{"compound": "MoCl5 adsorbed on fluorinated rutile SnO2(110), with 4.7 terminal F and 4.7 bridging F per nm²", "system": "coverage 0.78 per nm², intact", "method": "r2SCAN+rVV10", "remark": "the gap nearly closes, so it's sensitive to the cell and method", "d_min(Mo_ads-F_surf) [Å]": 2.19, "largest change in d(Mo–Cl) from the free to the adsorbed molecule [Å]": 0.045}
{"compound": "SiMe3(NMe2) adsorbed on bare tetragonal SrTiO3(001), TiO2-ended", "system": "molecular adsorbate, areal density 0.83 nm⁻²", "method": "ωB97M-V//r2SCAN+rVV10", "remark": "not checked against measurements; the real surface's reconstruction is left out; at best metastable, as a reacted form is lower in r2SCAN+rVV10", "adsorption energy E_ads (negative = exothermic) [eV]": -1.74}
{"compound": "the reaction SiH2Cl2* → SiHCl2* + H* on Si-terminated Mo3Si(110) precovered with 8.9 Cl per nm²", "system": "1.35 nm² cell", "method": "r2SCAN+rVV10//rev-vdW-DF2", "remark": "not checked against measurements; it may split as it lands; the layer rearranges into a higher form than its reference, and a lower one may exist", "reaction energy for separately adsorbed reactants and products [eV]": 0.80}
{"compound": "MoOI3(ads) → MoOI2(ads) + I(ads) on tetragonal MoSi2(110) (Mo/Si termination)", "method": "harmonic transition-state theory on RPBE//rev-vdW-DF2", "log10(kf/s⁻¹) at 200 °C": 10.2, "log10(kf/s⁻¹) at 300 °C": 10.6, "log10(kf/s⁻¹) at 400 °C": 10.9, "log10 kb (s⁻¹ per site, unit coverages) at 300 °C": 12.2}
{"compound": "AlN(10-10), with one OH on each top Al and one H on each top N", "system": "band of the torsion of OH bonded to Al (one mode per cell) at the reacting site after the step O-H* + SiMe3(NMe2) → O-SiMe3* + HNMe2, 0.9 nm² cell", "method": "DFT-PBEsol", "remark": "not checked against measurements; the product may have lower forms; less sure, as it couples to atoms that were held; rough, from few k-points", "infrared band strength per cell, summed over the two in-plane axes [km/mol]": 76}
{"compound": "IGZO (InGaZnO4)", "space_group": "#10", "system": "Al_Ga–V_Ga pair, no cation disorder, net spin moment 1 μB in charge state -2 and 0 μB in charge state -3, charge state -3 being a metastable configuration", "method": "HISS", "remark": "such values missed their lab check", "Franck–Condon shift dFC in charge state -2, from the geometry of charge state -3 [eV]": 1.33, "Huang–Rhys factor S for relaxation in charge state -2 from the geometry of charge state -3": 50, "ħω_eff, charge state q = -2, along the -2/-3 configuration coordinate [meV]": 23, "Franck–Condon shift dFC in charge state -3, from the geometry of charge state -2 [eV]": 1.55, "Huang–Rhys factor S for relaxation in charge state -3 from the geometry of charge state -2": 58, "ħω_eff, charge state q = -3, along the -2/-3 configuration coordinate [meV]": 24}
{"compound": "periclase (magnesium oxide)", "system": "Au_Mg, charge +1, spin 1, about Oh symmetry, nucleus: Au with 6 O at 2.17 Å, part of the defect and with the most spin", "method": "r2SCAN on HSE06 geometries", "remark": "transition-metal guests' couplings missed their lab check; the orbital term is left out, and may be large", "¹⁹⁷Au Fermi contact term a_iso [MHz]": -132, "b(¹⁹⁷Au) (A∥ = A_iso + 2b) [MHz]": 0.00}
{"compound": "S-adsorbed Ru(10-10) (θ = 8.7 S/nm², initially adsorbate-free surface)", "system": "removal of one surface atom as Ru(g), 0.92 nm² supercell", "method": "RPBE//r2SCAN+rVV10", "remark": "not checked against measurements; an upper bound; r2SCAN+rVV10's magnetism here may be an artefact", "energy of removal at the most favourable site found, using surface ligands where any are needed [eV]": 7.83}
{"compound": "AlEt3 adsorbed on hydroxylated bixbyite In2O3(111), with 3.4 bridging OH per nm²", "system": "molecular adsorbate, areal density 0.56 nm⁻²", "method": "rev-vdW-DF2//r2SCAN+rVV10", "remark": "not checked against measurements; counts from the monomer, though the vapour can be largely dimers; at best metastable, as a reacted form is lower in r2SCAN+rVV10", "adsorption energy E_ads (negative = exothermic) [eV]": -1.81}
{"compound": "amorphous indium gallium oxide with an atomic In:Ga ratio of 3:1", "system": "O atom (bonded to 3 In; 3.92 Å from the defect) at interstitial H (charge -1; as H on metal; nearest metals In at 1.8 Å, In at 1.9 Å, Ga at 2.8 Å, In at 3.1 Å and In at 3.4 Å)", "method": "DFT-r2SCAN", "remark": "not checked against measurements; a learned potential made the glass; usually not the lowest form at this charge; without the cell's charged background, about 0.2 eV higher per unit of positive charge; with the core hole its sign may differ", "initial-state O 1s binding energy relative to the average for oxygen in the defect-free film [eV]": -0.47, "initial-state contribution to the O 1s binding energy shift, referenced to the same atom with no defect present [eV]": 0.07}
{"compound": "Sr-doped wurtzite Zn0.67Mg0.33O with Sr on 16.7% of cation sites", "system": "zero stress, single Zn24Mg16Sr8O48 SQS, monodomain state", "method": "DFT-PBEsol", "remark": "the same calculation in r2SCAN+rVV10 missed its lab check", "piezoelectric charge constant d33 [pm/V]": 21.0, "piezoelectric charge constant d31 [pm/V]": -9.7, "piezoelectric charge constant d15 [pm/V]": -15.6, "film piezoelectric modulus d33,f under substrate clamping, along c [pm/V]": 9.62}
{"compound": "Fe4 cluster on Ag(111)", "system": "most stable 3D or vertical isomer", "method": "r2SCAN+rVV10", "minimum intra-cluster Fe-Fe bond length [Å]": 2.32, "nearest-neighbour distance to surface Ag [Å]": 2.66, "Σq_Bader over the cluster atoms [e]": 0.72, "cluster-projected net spin moment, Hirshfeld scheme [Bohr magnetons]": 13.0, "E_adh (vs. isolated cluster at its as-adsorbed geometry, positive if bound) [eV]": 4.97}